bond-breaking step MoOCl$_{4}$* → MoOCl$_{3}$* + Cl* on zinc-precovered molybdenum (110), 14.3 Zn nm⁻², surface cell area 1.12 nm²; harmonic transition-state theory on rev-vdW-DF2 (remark: this method missed its lab check on clean surfaces' barriers; DFT didn't follow the whole path; may be too fast, as any rise to the separated fragments isn't counted); log10(k$_{1}$/s⁻¹), forward step, T = 200 °C: 8.1; log10(k$_{1}$/s⁻¹), forward step, T = 300 °C: 8.9; log10(k$_{1}$/s⁻¹), forward step, T = 400 °C: 9.5; log₁₀ of the surface reaction probability per collision from the gas phase at 300 °C: 0.0
step HI* + O* → OH* + I* on the (0001) facet of Ru; harmonic transition-state theory on r2SCAN+rVV10//rev-vdW-DF2 (remark: the same calculation in rev-vdW-DF2 missed its lab check on barriers); log10(k$_{f}$/s⁻¹) at 200 °C, per site at unit coverages: 12.1; log10(k$_{f}$/s⁻¹) at 300 °C, per site at unit coverages: 12.1; log10(k$_{f}$/s⁻¹) at 400 °C, per site at unit coverages: 12.1; lg(k$_{rev}$/s⁻¹) at 300 °C, site-normalised, unit coverages: -2.5